Simulation summary

Ti2FePtSb2 in I-42d was studied in r²SCAN, where its optical dielectric constant equals 19.3, its ε_ion equals 13.2, its refractive index n equals 4.39, its birefringence δ equals 0.057, its sub-gap reflectivity R equals 0.396 and its αel equals 22.5 Å³ per formula unit. Within r²SCAN, KLi2As in Pmmn is found to have an optical dielectric constant of 5.41, an ε_ion of 4.98, a refractive index n of 2.33, a birefringence δ of 0.059, a sub-gap reflectivity R of 0.159 and an αel of 13.2 Å³ per formula unit. Ta2O5 in Pmma was studied in HSE, where its optical dielectric constant equals 4.92, its refractive index n equals 2.22, its birefringence δ equals 0.337, its sub-gap reflectivity R equals 0.143 and its αel equals 11.8 Å³ per formula unit. When Ta2O5 (phase not stated) is measured, the electronic permittivity is 4.84 (from refractive index squared) and the refractive index is 2.28 (at 400 nm). Within HSE, YBiO3 in R3c is found to have an optical dielectric constant of 4.61, a refractive index n of 2.15, a birefringence δ of 0.030, a sub-gap reflectivity R of 0.133 and an αel of 10.4 Å³ per formula unit. Within HSE, K3LiIrO4 in C2/c is found to have an optical dielectric constant of 3.24, a refractive index n of 1.80, a birefringence δ of 0.175, a sub-gap reflectivity R of 0.082 and an αel of 15.0 Å³ per formula unit. Within r²SCAN, CaY2SnO6 in R3 is found to have an optical dielectric constant of 3.76, an ε_ion of 8.89, a refractive index n of 1.94, a birefringence δ of 0.051, a sub-gap reflectivity R of 0.102 and an αel of 15.9 Å³ per formula unit. Within r²SCAN and r²SCAN+rVV10, W2SeS3 in Pm is found to have an optical dielectric constant of 11.0, an ε_ion of 0.05, a refractive index n of 3.31, a birefringence δ of 1.302, a sub-gap reflectivity R of 0.288 and an αel of 20.7 Å³ per formula unit. Within HSE, Pb3O(BO3)F in Pbcm is found to have an optical dielectric constant of 4.35, a refractive index n of 2.09, a birefringence δ of 0.098, a sub-gap reflectivity R of 0.124 and an αel of 18.3 Å³ per formula unit. Ag4RhF7 in F-43m was studied in r²SCAN (remark: has imaginary modes), where its optical dielectric constant equals 3.47, its refractive index n equals 1.86, its birefringence δ equals 0.000, its sub-gap reflectivity R equals 0.091, its αel equals 23.8 Å³ per formula unit and its highest longitudinal-optic (LO) polar mode frequency equals 546 cm⁻¹. Within r²SCAN, Lu3AlO6 in Cmc21 is found to have an optical dielectric constant of 3.78, an ε_ion of 9.42, a refractive index n of 1.94, a birefringence δ of 0.020, a sub-gap reflectivity R of 0.103 and an αel of 14.1 Å³ per formula unit. Ba2CaBi2 in Cmc21 was studied in HSE, where its optical dielectric constant equals 8.28, its refractive index n equals 2.88, its birefringence δ equals 0.057, its sub-gap reflectivity R equals 0.234 and its αel equals 36.6 Å³ per formula unit. Hf2Ni2InBi in I-42d was studied in r²SCAN, where its optical dielectric constant equals 20.6, its ε_ion equals 5.29, its refractive index n equals 4.54, its birefringence δ equals 0.024, its sub-gap reflectivity R equals 0.408 and its αel equals 24.0 Å³ per formula unit.